formula, space group, functional, result
MgFrP, P4/nmm, r2SCAN+rVV10, minimum magnesium–phosphorus bond distance d_min 2.63 Å; minimum francium–phosphorus bond distance d_min 3.63 Å
Pt2CoO6, P-31m, r2SCAN+U, minimum platinum–oxygen bond distance d_min 1.98 Å; minimum cobalt–oxygen bond distance d_min 2.07 Å
ScLi8O6, R-3, r2SCAN, minimum lithium–oxygen bond distance d_min 1.87 Å; minimum scandium–oxygen bond distance d_min 2.12 Å
C13H10Cl2N2PtS, P-1, r2SCAN+rVV10, minimum nitrogen–platinum bond distance d_min 1.96 Å; minimum platinum–chlorine bond distance d_min 2.30 Å
Ca2Ag3In2, C2/m, r2SCAN, minimum silver–indium bond distance d_min 2.83 Å; shortest Ag–Ag distance 2.84 Å; minimum calcium–silver bond distance d_min 3.18 Å
C12H24B2F8Na5NdO21, R32, r2SCAN+rVV10, minimum hydrogen–oxygen bond distance d_min 0.96 Å; minimum hydrogen–carbon bond distance d_min 1.10 Å; minimum carbon–oxygen bond distance d_min 1.24 Å; minimum boron–fluorine bond distance d_min 1.39 Å; minimum sodium–oxygen bond distance d_min 2.28 Å; minimum neodymium–oxygen bond distance d_min 2.42 Å
Re3Tm2Si5, P4/mnc, r2SCAN, minimum rhenium–silicon bond distance d_min 2.44 Å; minimum thulium–silicon bond distance d_min 2.82 Å
L21 AlHfCo2, -, r2SCAN, minimum cobalt–aluminum bond distance d_min 2.61 Å; minimum cobalt–hafnium bond distance d_min 2.61 Å
Ir2Ca13, P-1, r2SCAN, minimum calcium–iridium bond distance d_min 2.75 Å; shortest Ca–Ca distance 3.86 Å
Mn2AgS4, P2/m, r2SCAN, minimum manganese–sulfur bond distance d_min 2.37 Å; minimum silver–sulfur bond distance d_min 2.59 Å
Fr4H2S, I-42d, r2SCAN+rVV10, minimum francium–hydrogen bond distance d_min 3.23 Å; minimum francium–sulfur bond distance d_min 3.36 Å
BaLaZn4, Imm2, r2SCAN, shortest Zn–Zn distance 2.68 Å; minimum lanthanum–zinc bond distance d_min 3.13 Å; minimum barium–zinc bond distance d_min 3.23 Å